Simulation summary

- HfZrVTeSe5 [No. 1]: PBEsol+DMFT largest long-lived d-shell local moment in the paramagnetic state 1.404 Bohr magnetons, max. instantaneous d moment 2.144 Bohr magnetons, effective mass enhancement 2.227
- Sr2TiTaO6 [No. 225], V_Sr× center, supercell of 30 atoms: PBEsol+DMFT largest long-lived d-shell local moment in the paramagnetic state 0.034 Bohr magnetons, max. instantaneous d moment 1.136 Bohr magnetons
- L21 TaCo2Al, Sb_Co center, substituted fraction x = 1/16: PBEsol+DMFT largest long-lived d-shell local moment in the paramagnetic state 0.577 Bohr magnetons, max. instantaneous d moment 1.475 Bohr magnetons
- CaCo2As2 [No. 67], Na_Ca center, substituted fraction x = 1/6: PBEsol+DMFT largest long-lived d-shell local moment in the paramagnetic state 0.355 Bohr magnetons, max. instantaneous d moment 1.446 Bohr magnetons
- Ag4MoWO8 [No. 216]: PBEsol+DMFT largest long-lived d-shell local moment in the paramagnetic state 0.000 Bohr magnetons, max. instantaneous d moment 1.567 Bohr magnetons
- Fe3Al [No. 225]: PBEsol+DMFT largest long-lived d-shell local moment in the paramagnetic state 2.305 Bohr magnetons, max. instantaneous d moment 2.600 Bohr magnetons
- Mg2RhCoSb2 [No. 15], Fe_Rh center, substituted fraction x = 1/4: PBEsol+DMFT largest long-lived d-shell local moment in the paramagnetic state 1.448 Bohr magnetons, max. instantaneous d moment 2.074 Bohr magnetons
- Fe5Al2Si [No. 69]: PBEsol+DMFT largest long-lived d-shell local moment in the paramagnetic state 2.053 Bohr magnetons, max. instantaneous d moment 2.418 Bohr magnetons
- TaMoN [No. 129], Li_Mo center, substituted fraction x = 1/8: PBEsol+DMFT largest long-lived d-shell local moment in the paramagnetic state 0.086 Bohr magnetons, max. instantaneous d moment 1.731 Bohr magnetons
- corundum-type V2O3 [R-3c]: PBEsol+DMFT largest long-lived d-shell local moment in the paramagnetic state 1.642 Bohr magnetons, max. instantaneous d moment 2.067 Bohr magnetons, effective mass enhancement 4.984
- BaLaFeBiO6 [No. 8], Bi_i× center, supercell of 30 atoms: PBEsol+DMFT largest long-lived d-shell local moment in the paramagnetic state 4.372 Bohr magnetons, max. instantaneous d moment 4.445 Bohr magnetons
- Pt2CuAl [No. 123], Mn_Al center, substituted fraction x = 1/8: PBEsol+DMFT largest long-lived d-shell local moment in the paramagnetic state 3.999 Bohr magnetons, max. instantaneous d moment 4.091 Bohr magnetons
- MnRu2As [No. 225]: PBEsol+DMFT largest long-lived d-shell local moment in the paramagnetic state 3.495 Bohr magnetons, max. instantaneous d moment 3.663 Bohr magnetons
- VWB4 [No. 47]: PBEsol+DMFT largest long-lived d-shell local moment in the paramagnetic state 0.279 Bohr magnetons, max. instantaneous d moment 1.816 Bohr magnetons, effective mass enhancement 1.186
- FeMnNi3 [No. 44]: PBEsol+DMFT largest long-lived d-shell local moment in the paramagnetic state 3.063 Bohr magnetons, max. instantaneous d moment 3.344 Bohr magnetons
- Ti4NiAl7 [Immm], (001) surface, 6.0 Å film: PBEsol+DMFT largest long-lived d-shell local moment in the paramagnetic state 0.495 Bohr magnetons, max. instantaneous d moment 1.728 Bohr magnetons, effective mass enhancement 1.382
- V8N [No. 136]: PBEsol+DMFT largest long-lived d-shell local moment in the paramagnetic state 0.237 Bohr magnetons, max. instantaneous d moment 1.910 Bohr magnetons, effective mass enhancement 1.346
- LiBa2RuO6 (110) [No. 225], 8.5 Å thick film: PBEsol+DMFT largest long-lived d-shell local moment in the paramagnetic state 1.643 Bohr magnetons, max. instantaneous d moment 2.170 Bohr magnetons
- Co3Ni [P-6m2]: PBEsol+DMFT largest long-lived d-shell local moment in the paramagnetic state 0.748 Bohr magnetons, max. instantaneous d moment 1.605 Bohr magnetons
- pyrochlore Mn2Sb2O7, N_O center (4-fold site), substituted fraction x = 1/28: PBEsol+DMFT (remark: not the ground state) largest long-lived d-shell local moment in the paramagnetic state 4.897 Bohr magnetons, max. instantaneous d moment 4.907 Bohr magnetons
- Mn3SnGe2 [No. 191]: PBEsol+DMFT largest long-lived d-shell local moment in the paramagnetic state 2.023 Bohr magnetons, max. instantaneous d moment 2.662 Bohr magnetons
- Sr2FeAs2O6 [C2/m], neutral O vacancy (3-fold site), 33-atom cell: PBEsol+DMFT largest long-lived d-shell local moment in the paramagnetic state 3.861 Bohr magnetons, max. instantaneous d moment 3.881 Bohr magnetons
- MnCo3 [R-3m], (0001) surface, 9.9 Å film: PBEsol+DMFT largest long-lived d-shell local moment in the paramagnetic state 3.032 Bohr magnetons, max. instantaneous d moment 3.348 Bohr magnetons
- CrPd6Sn [No. 123], V_Sn× center, supercell of 32 atoms: PBEsol+DMFT largest long-lived d-shell local moment in the paramagnetic state 4.272 Bohr magnetons, max. instantaneous d moment 4.372 Bohr magnetons
- Ti5C3Si2 [No. 12]: PBEsol+DMFT largest long-lived d-shell local moment in the paramagnetic state 0.077 Bohr magnetons, max. instantaneous d moment 1.560 Bohr magnetons, effective mass enhancement 1.093
- Sr2SnO4 [No. 138], Mn_Sn center, substituted fraction x = 1/4: PBEsol+DMFT largest long-lived d-shell local moment in the paramagnetic state 2.984 Bohr magnetons, max. instantaneous d moment 3.182 Bohr magnetons
- CoNi7 [No. 225], Cu_Ni center (next to 12 Ni), substituted fraction x = 1/28: PBEsol+DMFT largest long-lived d-shell local moment in the paramagnetic state 1.391 Bohr magnetons, max. instantaneous d moment 1.788 Bohr magnetons
- MnGaGe [No. 129]: PBEsol+DMFT largest long-lived d-shell local moment in the paramagnetic state 2.434 Bohr magnetons, max. instantaneous d moment 2.919 Bohr magnetons
- Nb4SiC2 [Cmcm]: PBEsol+DMFT largest long-lived d-shell local moment in the paramagnetic state 0.071 Bohr magnetons, max. instantaneous d moment 1.688 Bohr magnetons
- monoclinic MnYBaS4 [P21/m, No. 11], neutral Mn on the Y site, 28 atoms per supercell: PBEsol+DMFT largest long-lived d-shell local moment in the paramagnetic state 4.368 Bohr magnetons, max. instantaneous d moment 4.431 Bohr magnetons
- La2Ni2GeP [No. 38]: PBEsol+DMFT largest long-lived d-shell local moment in the paramagnetic state 0.082 Bohr magnetons, max. instantaneous d moment 1.009 Bohr magnetons, effective mass enhancement 1.205
- TiVAs (100) [No. 129], 8.9 Å thick film: PBEsol+DMFT largest long-lived d-shell local moment in the paramagnetic state 0.711 Bohr magnetons, max. instantaneous d moment 2.092 Bohr magnetons, effective mass enhancement 1.373